## O vacancy in a-InGaZnO₄ (quench rate 270 K/ps), sample-averaged value
HSE06 results
remark: a learned potential made the glass; not checked against measurements; the RPA puts such levels lower in energy
(+2/0) charge transition level below the conduction band minimum, between the most stable site of each charge state: -0.12 eV

## amorphous SiO2 with 4.1 OH per nm², Ta atom (in Cl3Ta; bonded to 3 Cl, and to 2 O of the surface) of the adsorbed product of the step O-H* + O-TaCl4* → (O)2TaCl3* + HCl (earlier: TaCl5 binds at O-H and loses Cl as HCl), coverage 0.69 per nm²
r2SCAN ΔSCF on r2SCAN+rVV10 geometries results
remark: its lab check passed, but had no case like this; one small patch, and a learned potential made the glass; the surface is metastable, as it has a lower form; its calibration, in a metal, may not carry over; the product may have lower forms; less sure for a transition metal in a compound
BE(Ta 4f7/2) relative to E_vac of the surface prior to adsorption (single-line experimental calibration): 33.24 eV